SevenNet-l3i5 (machine-learned potential) predicts that B₄CoFeNi₂ (Pm, no. 6) (-3.6% [100] uniaxial strain, lateral dimensions fixed) has a strain energy Es of 15.25 meV atom⁻¹ and an axial stress under uniaxial loading (tensile positive) of -17.68 GPa.